| compound | symmetry | case | theory | result |
|---|---|---|---|---|
| Rh3IrGe4 | Pm | 193Ir Mössbauer spectrum | r2SCAN | Mössbauer quadrupole splitting of iridium 3.36 mm/s; electric field gradient V_zz at Ir 21.8 ×10²¹ V/m²; asymmetry parameter of the electric field gradient at Ir 0.07 |
| La3Mg2Au2Si4 | Immm | 197Au Mössbauer spectrum | r2SCAN | Mössbauer quadrupole splitting of gold 3.17 mm/s; electric field gradient V_zz at Au 29.4 ×10²¹ V/m²; asymmetry parameter of the electric field gradient at Au 0.31 |
| intermetallic AgAu2Bi | P4/mmm, #123 | Au-197 Moessbauer spectrometry | r2SCAN | Mössbauer quadrupole splitting of gold -0.52 mm/s; electric field gradient V_zz at Au -4.66 ×10²¹ V/m²; asymmetry parameter of the electric field gradient at Au 0.54 |
| intermetallic Zr3Ir2Au3 | P-62m, #189 | Au-197 Moessbauer spectrometry | r2SCAN | Mössbauer quadrupole splitting of gold 2.88 mm/s; electric field gradient V_zz at Au 27.1 ×10²¹ V/m²; asymmetry parameter of the electric field gradient at Au 0.12 |
| MnAuAsO | P4/nmm | 197Au Mössbauer spectrum | r2SCAN | Mössbauer quadrupole splitting of gold 0.42 mm/s; electric field gradient V_zz at Au 3.93 ×10²¹ V/m²; asymmetry parameter of the electric field gradient at Au 0.00 |
| intermetallic FePdAu2 | P4/mmm, #123 | Au-197 Moessbauer spectrometry | r2SCAN | Mössbauer quadrupole splitting of gold -0.07 mm/s; electric field gradient V_zz at Au -0.63 ×10²¹ V/m²; asymmetry parameter of the electric field gradient at Au 0.00 |
| intermetallic SrMg2IrGa | P4/mmm, #123 | Ir-193 Moessbauer spectrometry | r2SCAN | Mössbauer quadrupole splitting of iridium -2.42 mm/s; electric field gradient V_zz at Ir -15.7 ×10²¹ V/m²; asymmetry parameter of the electric field gradient at Ir 0.00 |
| Au2SrGeSe4 | I222, #23 | Au-197 Moessbauer spectrometry | r2SCAN+rVV10 | Mössbauer quadrupole splitting of gold -4.26 mm/s; electric field gradient V_zz at Au -40.1 ×10²¹ V/m²; asymmetry parameter of the electric field gradient at Au 0.00 |
| silver gold oxide (AgAuO2) | I4122, #98 | Au-197 Moessbauer spectrometry | r2SCAN | Mössbauer quadrupole splitting of gold 2.07 mm/s; electric field gradient V_zz at Au 19.0 ×10²¹ V/m²; asymmetry parameter of the electric field gradient at Au 0.41 |
| magnesium ruthenium iridium phosphide (Mg2RuIrP2) | Ibam, #72 | Ir-193 Moessbauer spectrometry | r2SCAN | Mössbauer quadrupole splitting of iridium 0.79 mm/s; electric field gradient V_zz at Ir 5.02 ×10²¹ V/m²; asymmetry parameter of the electric field gradient at Ir 0.36 |
| intermetallic Pd6AuBi3 | C2/m, #12 | Au-197 Moessbauer spectrometry | r2SCAN | Mössbauer quadrupole splitting of gold -2.79 mm/s; electric field gradient V_zz at Au -24.1 ×10²¹ V/m²; asymmetry parameter of the electric field gradient at Au 0.76 |
| intermetallic Ba8Rh2Ir | C2/m, #12 | Ir-193 Moessbauer spectrometry | r2SCAN+rVV10 | Mössbauer quadrupole splitting of iridium -2.05 mm/s; electric field gradient V_zz at Ir -13.1 ×10²¹ V/m²; asymmetry parameter of the electric field gradient at Ir 0.26 |
| intermetallic Ni2AuGa2 | P4/mbm, #127 | Au-197 Moessbauer spectrometry | r2SCAN | Mössbauer quadrupole splitting of gold 0.50 mm/s; electric field gradient V_zz at Au 4.68 ×10²¹ V/m²; asymmetry parameter of the electric field gradient at Au 0.00 |
| intermetallic Sc6AuGa3 | P21/m, #11 | Au-197 Moessbauer spectrometry | r2SCAN | Mössbauer quadrupole splitting of gold -3.08 mm/s; electric field gradient V_zz at Au -26.0 ×10²¹ V/m²; asymmetry parameter of the electric field gradient at Au 0.85 |
| yttrium rhodium iridium phosphide (Y2Rh3IrP4) | P-4m2, #115 | Ir-193 Moessbauer spectrometry | r2SCAN | Mössbauer quadrupole splitting of iridium -2.85 mm/s; electric field gradient V_zz at Ir -18.5 ×10²¹ V/m²; asymmetry parameter of the electric field gradient at Ir 0.00 |
| intermetallic Ta2Pd9Au | P4/mmm, #123 | Au-197 Moessbauer spectrometry | r2SCAN | Mössbauer quadrupole splitting of gold 0.44 mm/s; electric field gradient V_zz at Au 4.19 ×10²¹ V/m²; asymmetry parameter of the electric field gradient at Au 0.00 |
| Sr2AuSi | Amm2 | 197Au Mössbauer spectrum | r2SCAN | Mössbauer quadrupole splitting of gold -4.51 mm/s; electric field gradient V_zz at Au -42.4 ×10²¹ V/m²; asymmetry parameter of the electric field gradient at Au 0.06 |
| intermetallic MgAu4Zn2 | I4/mmm, #139 | Au-197 Moessbauer spectrometry | r2SCAN | Mössbauer quadrupole splitting of gold 2.79 mm/s; electric field gradient V_zz at Au 23.7 ×10²¹ V/m²; asymmetry parameter of the electric field gradient at Au 0.83 |
| gold tin arsenide (Au2SnAs) | R-3m, #166 | Au-197 Moessbauer spectrometry | r2SCAN | Mössbauer quadrupole splitting of gold 0.08 mm/s; electric field gradient V_zz at Au 0.73 ×10²¹ V/m²; asymmetry parameter of the electric field gradient at Au 0.00 |
| Ba6Pt3Au | P21/m | 197Au Mössbauer spectrum | r2SCAN | Mössbauer quadrupole splitting of gold -0.63 mm/s; electric field gradient V_zz at Au -5.92 ×10²¹ V/m²; asymmetry parameter of the electric field gradient at Au 0.18 |
| intermetallic HoIr | Pm-3m, #221 | Ir-193 Moessbauer spectrometry | r2SCAN | Mössbauer quadrupole splitting of iridium -0.50 mm/s; electric field gradient V_zz at Ir -3.27 ×10²¹ V/m²; asymmetry parameter of the electric field gradient at Ir 0.00 |
| intermetallic CaHfIr2Al | I-4m2, #119 | Ir-193 Moessbauer spectrometry | r2SCAN | Mössbauer quadrupole splitting of iridium -3.47 mm/s; electric field gradient V_zz at Ir -21.3 ×10²¹ V/m²; asymmetry parameter of the electric field gradient at Ir 0.58 |
| palladium gold antimonide (Pd6Au2Sb) | C2/m, #12 | Au-197 Moessbauer spectrometry | r2SCAN | Mössbauer quadrupole splitting of gold -0.60 mm/s; electric field gradient V_zz at Au -5.62 ×10²¹ V/m²; asymmetry parameter of the electric field gradient at Au 0.23 |
| intermetallic CaIrZnIn | Cmc21, #36 | Ir-193 Moessbauer spectrometry | r2SCAN | Mössbauer quadrupole splitting of iridium -1.10 mm/s; electric field gradient V_zz at Ir -6.40 ×10²¹ V/m²; asymmetry parameter of the electric field gradient at Ir 0.86 |
| yttrium gold silicide (Y2AuSi2) | P4/mbm, #127 | Au-197 Moessbauer spectrometry | r2SCAN | Mössbauer quadrupole splitting of gold -0.32 mm/s; electric field gradient V_zz at Au -2.98 ×10²¹ V/m²; asymmetry parameter of the electric field gradient at Au 0.00 |
| intermetallic Rh2IrPt9 | P4/mmm, #123 | Ir-193 Moessbauer spectrometry | r2SCAN | Mössbauer quadrupole splitting of iridium 0.23 mm/s |
| intermetallic Ti3Mo2Au | P4/mmm, #123 | Au-197 Moessbauer spectrometry | r2SCAN | Mössbauer quadrupole splitting of gold -3.03 mm/s; electric field gradient V_zz at Au -28.6 ×10²¹ V/m²; asymmetry parameter of the electric field gradient at Au 0.00 |
| intermetallic La12RuIr6 | R-3, #148 | Ir-193 Moessbauer spectrometry | r2SCAN | Mössbauer quadrupole splitting of iridium -3.70 mm/s; electric field gradient V_zz at Ir -22.2 ×10²¹ V/m²; asymmetry parameter of the electric field gradient at Ir 0.71 |
| cobalt gold tantalum selenide (Co2AuTa4Se12) | C2/m, #12 | Au-197 Moessbauer spectrometry | r2SCAN+rVV10 | Mössbauer quadrupole splitting of gold 1.60 mm/s; electric field gradient V_zz at Au 15.0 ×10²¹ V/m²; asymmetry parameter of the electric field gradient at Au 0.11 |
| Y4RuAu | C2/c | 197Au Mössbauer spectrum | r2SCAN | Mössbauer quadrupole splitting of gold 1.77 mm/s; electric field gradient V_zz at Au 14.8 ×10²¹ V/m²; asymmetry parameter of the electric field gradient at Au 0.90 |
| intermetallic Ca4AuGa | C2/c, #15 | Au-197 Moessbauer spectrometry | r2SCAN | Mössbauer quadrupole splitting of gold 1.94 mm/s; electric field gradient V_zz at Au 18.2 ×10²¹ V/m²; asymmetry parameter of the electric field gradient at Au 0.17 |
| rubidium potassium gold antimonide (Rb3K2AuSb2) | R-3m, #166 | Au-197 Moessbauer spectrometry | r2SCAN+rVV10 | Mössbauer quadrupole splitting of gold -5.52 mm/s; electric field gradient V_zz at Au -52.1 ×10²¹ V/m²; asymmetry parameter of the electric field gradient at Au 0.00 |